Calculated properties

- amorphous In2O3, In atom (bonded to 5 O and 1 H; to 5 O without the defect; 2.23 Å from the defect) at interstitial H (charge -1; as H on metal; nearest metals In at 1.8 Å, In at 2.2 Å, In at 2.8 Å, In at 3.4 Å and In at 3.5 Å): LAK on r²SCAN geometries (remark: such values missed their lab check, which had only other elements; a learned potential made the glass; usually not the lowest form at this charge; the sign means little, as η is near 1) quadrupole coupling C_Q of ¹¹⁵In -162 MHz
- WC in P-6m2, randomly placed Cl atoms on C sites, 5.9 per 100 lattice sites, or 12% of the C sites: PBEsol density of states at the Fermi level 0.26 states/(eV atom)
- amorphous mixed oxide of indium, gallium and zinc in the atomic proportions 3:1:2, O atom (bonded to 1 In and 3 Zn; 3.89 Å from the defect) at an O vacancy holding one H (charge +1; as H on metal; the missing O was bonded to 2 In and 1 Ga; nearest metals Ga at 1.8 Å, In at 2.2 Å, In at 2.4 Å, Ga at 3.4 Å and Zn at 3.5 Å): r2SCAN (remark: such values missed their lab check; a learned potential made the glass; the sign means little, as η is near 1) quadrupole coupling C_Q of ¹⁷O 2.77 MHz, field-gradient asymmetry η 0.91
- a-InGaZnO4 model prepared by cooling at 270 K/ps, O atom (bonded to 2 In and 1 Zn at 1.92 to 2.09 Å), non-defective cell, melt-quench realization 5: LAK on r²SCAN geometries (remark: such values missed their lab check; a learned potential made the glass) quadrupole coupling C_Q of ¹⁷O 4.87 MHz
- amorphous Si36N22C28H54 (SiCN:H, [H] = 39 at.%), reaction Si-C + H2O → Si-OH + H-C of one molecule with one Si-C bond, scission of a representative 1.9 Å bond, with 1 N and 3 C around the attacked silicon and 1 H and 3 Si around the leaving carbon, whose other bonds lie 104°, 110° and 121° from it: PBE0-D3(BJ) on r²SCAN+rVV10 geometries (remark: the same calculation in r2SCAN+rVV10 missed its lab check on reaction energies; the glass is a bond-switching model) reaction energy (from the free gas and the empty glass, negative if favourable) 1.13 eV
- the reaction IrCl3* + BH2* → IrCl2* + BH2Cl* on Ir(111): harmonic transition-state theory on r²SCAN+rVV10//rev-vdW-DF2 (remark: the same calculation in rev-vdW-DF2 missed its lab check on barriers; only an estimate, as no saddle converged; further bonds break past the saddle) log10 of the forward rate constant in s⁻¹ (200 °C, per site at unit coverages) 5.7, log10 of the forward rate constant in s⁻¹ (300 °C, per site at unit coverages) 7.0, log10 of the forward rate constant in s⁻¹ (400 °C, per site at unit coverages) 7.9
- isolated neutral Ga–Sb atom pair, zero of energy at infinitely separated atoms, lowest electronic state obtained: scalar-relativistic Hartree-Fock (remark: not checked against measurements) interaction energy (2.2 Å apart) 0.623 eV, interaction energy (2.4 Å apart) -0.072 eV
- amorphous In-Ga-Zn oxide (In:Ga:Zn = 4:2:3), Zn atom (bonded to 3 O; to 4 O without the defect; 1.73 Å from the defect) at an O vacancy holding one H (charge -1; as H on metal; the missing O was bonded to 2 In and 2 Ga; nearest metals In at 1.5 Å, Zn at 1.7 Å, In at 2.3 Å, Ga at 2.8 Å and Ga at 3.7 Å): r2SCAN (remark: not checked against measurements; a learned potential made the glass; metals trap two of the electrons, and in HSE06 such forms are almost never as stable as charge +1; without the cell's charged background, about 0.2 eV higher per unit of positive charge; with the core hole its sign may differ) initial-state Zn 1s binding-energy shift (relative to its element's mean in the defect-free film) 0.86 eV, initial-state Zn 1s binding-energy shift (relative to the same atom without the defect) 1.04 eV
- gas-phase electron-impact dissociative ionization e + IrOBr2 → IrOBr⁺ + Br + 2e: ωB97M-V//ωB97X-D3(BJ) (remark: not checked against measurements) thermochemical threshold energy at 0 K 12.33 eV
- 4H-carborundum in P6_3mc, boron dopant on a carbon site, ground-state structure at each charge state q: HSE06 (remark: not checked against measurements) lowest principal value of the elastic dipole (positive if it expands the crystal) (charge 0) 0.8 eV, middle principal value of the elastic dipole (positive if it expands the crystal) (charge 0) 9.9 eV, highest principal value of the elastic dipole (positive if it expands the crystal) (charge 0) 10.0 eV
- RuAl in Pm-3m, in tension along [110], other stresses relaxed: r2SCAN (remark: run without spin, though a magnetic state lies lower at the highest stress; past the first instability in r2SCAN) volume change (at 17.5% tensile strain) 10.6 %, volume change (at 20% tensile strain) 12.5 %, volume change (at 22.5% tensile strain) 14.3 %, volume change (at 25% tensile strain) 16.2 %, volume change (at 27.5% tensile strain) 18.0 %, volume change (at 30% tensile strain) 19.9 %
- a-SiO2 slab with 4.1 surface OH per nm², reaction [C2H3O2]* + MoCl5 → Cl* + [C2H3O2]MoCl4 at a full inhibitor layer of acetic acid (bound by AcOH + OH* → C2H3O2* + H2O; 3.4 per nm²), less one molecule per cell,, lateral cell area: 1.45 nm²: r²SCAN+rVV10 (remark: not checked against measurements; an unconfirmed saddle; one patch of a glass that a learned potential made; the slab has a lower form) transition-state energy (relative to the separated reactants) 0.51 eV, activation barrier (from the adsorbed state) 1.65 eV